First-principles data

formula & symmetry & system & method & remark & result & observed \\
\hline
Sn$_3$GaPt$_{12}$ & P4/mmm & Sn$_{\mathrm{Pt}}$[0] center (site 2 of 5), 32-atom supercell & OFR2 & - & near-Fermi-level density of states (DOS, window half-width ≈ 0.4 eV) 0.489 states/eV per atom & - \\
Ir$_2$FeCr & Pmm2 & W$_{\mathrm{Cr}}$ center, 1 out of 8 & LDA & doubtful: it includes the strain energy of another functional's geometry & substitutional energy 4.2 eV & - \\
BeSrAsH & P4/nmm & V$_{\mathrm{Be}}$[0] center, 32-atom supercell & r²SCAN & - & average displacement of first-nearest-neighbor atoms away from the defect site -0.027 Å; maximum change in position of a host atom 0.080 Å & - \\
CaNi2Cu4 & I4/mmm & - & PBEsol & - & E$_{form}$ 0.0 eV per atom & - \\
ordered Hf$_{0.5}$Ti$_{0.5}$GeO$_4$ & Imm2 & H$_{\mathrm{i}}$[0] center, 24-atom supercell & PBEsol+SOC & doubtful: a missing or small moment may come from starting with too little spin, or none & net spin magnetization integrated over the cell 0.110 μB; maximum site-projected spin moment 0.074 μB & - \\
rock-salt TaC & - & Cd$_{\mathrm{Ta}}$ center, 1 out of 27 & r2SCAN+SOC & - & substitutional energy 5.0 eV & - \\
Zn$_4$Ag$_3$Rh(110) & P4/mmm & 4.3 Å thick film & HSE06 & - & theoretical energy gap 0.0 eV & - \\
InAgSe$_2$(100) & Pna2$_1$ & 14.6 Å thick film & rev-vdW-DF2 & - & electron affinity 5.1 eV & - \\
pyrite PdN$_2$(110) & - & 6.9 Å thick film & PBEsol & doubtful: a label or description may not fit the structure that was computed & work function 4.8 eV & - \\
Sn6SiGe3 & Imm2 & - & PBEsol & - & near-Fermi-level density of states (DOS, window half-width ≈ 0.4 eV) 0.104 states/eV per atom; Sn$_3$Si$_2$–Sn$_3$Ge$_2$ mixing energy (Imm2 endmembers as reference) -1.666 meV per atom & - \\
Mg$_2$SrP$_2$O$_8$(10-11) & P-3 & 11.8 Å thick film & PBEsol & - & surface formation energy 0.5 J/m² & - \\
VTa$_3$Hf$_2$C$_6$(100) & C2/m & 14.1 Å thick film & r²SCAN & - & work function 3.5 eV & - \\
Sc$_4$C$_2$SbTe(11-20) & P-6m2 & 8.6 Å thick film & r2SCAN+SOC & - & near-Fermi-level density of states (DOS, window half-width ≈ 0.2 eV) 0.147 states/eV per atom & - \\
Co$_3$Ir$_3$MoW & P-6m2 & V$_{\mathrm{Ir}}$[0] center, 24-site supercell, all Δμ = 0 relative to the elemental phases & HSE06 & doubtful: it includes the strain energy of another functional's geometry & defect formation enthalpy ΔH$_f$ 3.5 eV & - \\
alpha-PbO2 & Pbcn & (010) surface, 11.9 Å film & r2SCAN+rVV10 & - & theoretical energy gap 0.5 eV & bulk PbO2 (β, P42/mnm): optical gap = 1.7 eV \\
ordered Sn$_{0.0625}$Ge$_{0.75}$Si$_{0.1875}$ & Pm & - & r²SCAN & - & unit-cell edge length a 6.966 Å; b lattice parameter 4.017 Å; cell length c 13.31 Å & - \\
RhFrF$_6$ & R-3 & S$_{\mathrm{F}}$ center, 1 out of 18 & r²SCAN & - & substitutional energy 2.9 eV & - \\
In7Te10 & R32 & Bi substituting for In (site 3 of 3), 1 in 14 & TM & - & theoretical largest E$_g$ near the Fermi energy 1.209 eV; theoretical energy of the lowest unoccupied state relative to the highest occupied state 1.209 eV & - \\
ZnBeTe$_2$(010) & Cm & 4.1 Å thick film & HSE06 & - & mean nearest-neighbour (NN) spacing 2.413 Å; distance between the top and bottom atomic planes of the slab 2.737 Å; separation of the closest pair of atoms 2.344 Å & - \\
AuPd$_5$(100) & C2/m & 6.8 Å thick film & PBEsol & - & near-Fermi-level density of states (DOS, window half-width ≈ 0.2 eV) 2.081 states/eV per atom & - \\
V3Cr2Al2 & R-3m & neutral Al-on-Cr antisite, 28-atom cell, from the pure elements & PET-OMat-S (machine-learned potential) & - & defect formation enthalpy ΔH$_f$ -0.2 eV & - \\
CuHf$_4$Si & P4/mcc & Nb$_{\mathrm{Hf}}$ center, 1 out of 16 & PBEsol & - & near-Fermi-level density of states (DOS, window half-width ≈ 0.4 eV) 0.905 states/eV per atom & - \\
Zn$_2$CuP$_2$O$_8$ & P-1 & - & BEEF-vdW & doubtful: it includes the strain energy of another functional's geometry & E$_{form}$ -1.8 eV per atom & - \\
SnFeLa$_2$O$_6$ & R-3 & Fe$_{\mathrm{La}}$[0] center, 40-atom supercell & PBEsol & not the ground state & net spin magnetization integrated over the cell 21 μB; maximum site-projected spin moment 3.592 μB & - \\